Q: What does r2SCAN+U give for MnGeF6 (space group P21/c)?
A: The stiffness coefficient c11 is 45.8 GPa, the stiffness coefficient c12 is 25.8 GPa, the stiffness coefficient c13 is -16.3 GPa, the stiffness coefficient c22 is 65.2 GPa, the stiffness coefficient c23 is -1.8 GPa and the stiffness coefficient c33 is 111 GPa.

Q: What does DFT-r2SCAN give for Li₂Nd₂Si₃ (space group Cmcm, No. 63)?
A: The stiffness coefficient c11 is 138 GPa, the stiffness coefficient c12 is 32.9 GPa, the stiffness coefficient c13 is 46.5 GPa, the stiffness coefficient c22 is 161 GPa, the stiffness coefficient c23 is 28.6 GPa and the stiffness coefficient c33 is 121 GPa.

Q: What does r2SCAN+U give for CsFe₃(SeO₃)₂F₆ (space group P3̄m1, No. 164)?
A: The stiffness coefficient c11 is 153 GPa, the stiffness coefficient c12 is 57.6 GPa, the stiffness coefficient c13 is 23.6 GPa, the stiffness coefficient c33 is 36.7 GPa, the stiffness coefficient c44 is 17.3 GPa and the stiffness coefficient c14 is 4.4 GPa.

Q: What does DFT-r2SCAN give for La₄Ni₂Pd₅ (space group P2/m, No. 10)?
A: The stiffness coefficient c44 is 23.2 GPa, the stiffness coefficient c55 is 19.4 GPa, the stiffness coefficient c66 is 22.7 GPa, the stiffness coefficient c15 is -9.1 GPa, the stiffness coefficient c25 is -3.5 GPa and the stiffness coefficient c35 is -4.5 GPa.

Q: What does r2SCAN+rVV10 give for C₁₁H₉CeN₂O₇ (space group P1̄, No. 2)?
A: The stiffness coefficient c45 is 2.9 GPa, the stiffness coefficient c46 is -2.0 GPa and the stiffness coefficient c56 is -0.7 GPa.

Q: What does r2SCAN+U give for Ba2MnPtO6 (space group P-3m1)?
A: The stiffness coefficient c11 is 150 GPa, the stiffness coefficient c12 is 55.2 GPa, the stiffness coefficient c13 is 33.5 GPa, the stiffness coefficient c33 is 233 GPa, the stiffness coefficient c44 is -7.8 GPa and the stiffness coefficient c14 is 0.2 GPa.

Q: What does DFT-r2SCAN give for B-type yttria?
A: The stiffness coefficient c11 is 203 GPa, the stiffness coefficient c12 is 129 GPa, the stiffness coefficient c13 is 89.8 GPa, the stiffness coefficient c22 is 276 GPa, the stiffness coefficient c23 is 94.0 GPa and the stiffness coefficient c33 is 307 GPa.

Q: What does DFT-r2SCAN give for La2YPd2AgIn3 (space group Amm2)?
A: The stiffness coefficient c44 is 30.0 GPa, the stiffness coefficient c55 is 37.9 GPa and the stiffness coefficient c66 is 46.9 GPa.

Task: estimate the DFT-r2SCAN result for SrCaGaGeN (space group P2₁/m, No. 11).
Answer: stiffness coefficient c11 126 GPa, stiffness coefficient c12 29.7 GPa, stiffness coefficient c13 34.1 GPa, stiffness coefficient c22 150 GPa, stiffness coefficient c23 20.8 GPa and stiffness coefficient c33 87.3 GPa

Q: What does DFT-r2SCAN give for Sr₂Au (space group Pnnm, No. 58)?
A: The stiffness coefficient c11 is 33.1 GPa, the stiffness coefficient c12 is 18.9 GPa, the stiffness coefficient c13 is 13.5 GPa, the stiffness coefficient c22 is 38.1 GPa, the stiffness coefficient c23 is 18.3 GPa and the stiffness coefficient c33 is 33.3 GPa.

Task: estimate the DFT-r2SCAN result for VFe₂B₄ (space group Immm, No. 71).
Answer: stiffness coefficient c11 590 GPa, stiffness coefficient c12 133 GPa, stiffness coefficient c13 102 GPa, stiffness coefficient c22 429 GPa, stiffness coefficient c23 110 GPa and stiffness coefficient c33 498 GPa

Task: estimate the DFT-r2SCAN result for Ca₃Ni₃Si₂ (space group Pnma, No. 62).
Answer: stiffness coefficient c44 25.6 GPa, stiffness coefficient c55 48.0 GPa and stiffness coefficient c66 44.2 GPa

Q: What does DFT-r2SCAN give for Ni6InAl (space group P4/mmm)?
A: The stiffness coefficient c11 is 250 GPa, the stiffness coefficient c12 is 154 GPa, the stiffness coefficient c13 is 156 GPa, the stiffness coefficient c33 is 243 GPa, the stiffness coefficient c44 is 123 GPa and the stiffness coefficient c66 is 128 GPa.

Q: What does r2SCAN+rVV10 give for SnCl4 (space group P21/c)?
A: The stiffness coefficient c46 is 0.0 GPa.

Q: What does r2SCAN+rVV10 give for C₁₆H₂₂N₂ (space group P1̄, No. 2)?
A: The stiffness coefficient c24 is -0.9 GPa, the stiffness coefficient c25 is 1.1 GPa, the stiffness coefficient c26 is 0.3 GPa, the stiffness coefficient c34 is 2.4 GPa, the stiffness coefficient c35 is -1.0 GPa and the stiffness coefficient c36 is -0.5 GPa.

Q: What does r2SCAN+rVV10 give for C₉H₃Co₂FO₆ (space group C2/c, No. 15)?
A: The stiffness coefficient c44 is 55.4 GPa, the stiffness coefficient c55 is 16.9 GPa, the stiffness coefficient c66 is 12.1 GPa, the stiffness coefficient c15 is 2.0 GPa, the stiffness coefficient c25 is 12.9 GPa and the stiffness coefficient c35 is 13.2 GPa.

Q: What does DFT-r2SCAN give for La₂Ru₂Ir₃B₄ (space group Fmmm, No. 69)?
A: The stiffness coefficient c11 is 391 GPa, the stiffness coefficient c12 is 121 GPa, the stiffness coefficient c13 is 119 GPa, the stiffness coefficient c22 is 309 GPa, the stiffness coefficient c23 is 157 GPa and the stiffness coefficient c33 is 358 GPa.

Q: What does DFT-r2SCAN give for sodium perrhenate (NaReO₄) (space group I4₁/a, No. 88)?
A: The stiffness coefficient c11 is 56.7 GPa, the stiffness coefficient c12 is 13.5 GPa, the stiffness coefficient c13 is 24.0 GPa, the stiffness coefficient c33 is 56.6 GPa, the stiffness coefficient c44 is 15.7 GPa and the stiffness coefficient c66 is 13.9 GPa.

Task: estimate the r2SCAN+U result for UV₃O₁₀ (space group P1̄, No. 2).
Answer: stiffness coefficient c11 317 GPa, stiffness coefficient c12 110 GPa, stiffness coefficient c13 56.1 GPa, stiffness coefficient c22 315 GPa, stiffness coefficient c23 56.7 GPa and stiffness coefficient c33 111 GPa

Q: What does DFT-r2SCAN give for Sc₄NiRh₂ (space group R3̄m, No. 166)?
A: The stiffness coefficient c11 is 167 GPa, the stiffness coefficient c12 is 80.7 GPa, the stiffness coefficient c13 is 88.5 GPa, the stiffness coefficient c33 is 144 GPa, the stiffness coefficient c44 is 56.1 GPa and the stiffness coefficient c14 is 18.6 GPa.

Q: What does r2SCAN+rVV10 give for Rb₂YBiS₄ (space group P2/m, No. 10)?
A: The stiffness coefficient c44 is 29.4 GPa, the stiffness coefficient c55 is 29.7 GPa, the stiffness coefficient c66 is 31.8 GPa, the stiffness coefficient c15 is -12.2 GPa, the stiffness coefficient c25 is 12.6 GPa and the stiffness coefficient c35 is 0.2 GPa.

Q: What does r2SCAN+rVV10 give for AgTeSe3 (space group C2/m)?
A: The stiffness coefficient c44 is 12.6 GPa, the stiffness coefficient c55 is 5.2 GPa, the stiffness coefficient c66 is 7.4 GPa, the stiffness coefficient c15 is -4.2 GPa, the stiffness coefficient c25 is -2.7 GPa and the stiffness coefficient c35 is 3.1 GPa.

Task: estimate the DFT-r2SCAN result for HfTi₄Mn (space group C2/m, No. 12).
Answer: stiffness coefficient c44 57.2 GPa, stiffness coefficient c55 67.1 GPa, stiffness coefficient c66 72.1 GPa, stiffness coefficient c15 9.0 GPa, stiffness coefficient c25 -8.6 GPa and stiffness coefficient c35 -4.2 GPa

Task: estimate the DFT-r2SCAN result for La₃Sc₂S₇ (space group Cm, No. 8).
Answer: stiffness coefficient c11 104 GPa, stiffness coefficient c12 49.9 GPa, stiffness coefficient c13 66.3 GPa, stiffness coefficient c22 141 GPa, stiffness coefficient c23 47.1 GPa and stiffness coefficient c33 132 GPa

Q: What does DFT-r2SCAN give for Zr2CoCuZn (space group P21/m)?
A: The stiffness coefficient c46 is 7.8 GPa.

Q: What does DFT-r2SCAN give for Ti₂WMoC₃ (space group Cm, No. 8)?
A: The stiffness coefficient c46 is -4.7 GPa.

Task: estimate the DFT-r2SCAN result for Ag5Au6Ge (space group Immm).
Answer: stiffness coefficient c44 34.9 GPa, stiffness coefficient c55 21.9 GPa and stiffness coefficient c66 35.6 GPa

Task: estimate the r2SCAN+rVV10 result for Ge₃Te₄ (space group R3̄m, No. 166).
Answer: stiffness coefficient c11 58.0 GPa, stiffness coefficient c12 48.4 GPa, stiffness coefficient c13 28.3 GPa, stiffness coefficient c33 37.4 GPa, stiffness coefficient c44 7.4 GPa and stiffness coefficient c14 -1.2 GPa

Q: What does r2SCAN+rVV10 give for AuSeBr (space group Pnma, No. 62)?
A: The stiffness coefficient c44 is 16.1 GPa, the stiffness coefficient c55 is 9.1 GPa and the stiffness coefficient c66 is 10.6 GPa.

Q: What does r2SCAN+rVV10 give for Bi₃InSn₂Se₈ (space group C2/m, No. 12)?
A: The stiffness coefficient c44 is 15.2 GPa, the stiffness coefficient c55 is 20.1 GPa, the stiffness coefficient c66 is 34.9 GPa, the stiffness coefficient c15 is -2.2 GPa, the stiffness coefficient c25 is -1.1 GPa and the stiffness coefficient c35 is -5.2 GPa.

Q: What does r2SCAN+rVV10 give for Ba₂MgP₂ (space group Cmc2₁, No. 36)?
A: The stiffness coefficient c11 is 85.2 GPa, the stiffness coefficient c12 is 23.1 GPa, the stiffness coefficient c13 is 26.7 GPa, the stiffness coefficient c22 is 64.6 GPa, the stiffness coefficient c23 is 32.4 GPa and the stiffness coefficient c33 is 64.5 GPa.

Q: What does DFT-r2SCAN give for K3PbIrO6 (space group R-3c)?
A: The stiffness coefficient c11 is 73.2 GPa, the stiffness coefficient c12 is 28.7 GPa, the stiffness coefficient c13 is 20.5 GPa, the stiffness coefficient c33 is 211 GPa, the stiffness coefficient c44 is 21.7 GPa and the stiffness coefficient c14 is 1.4 GPa.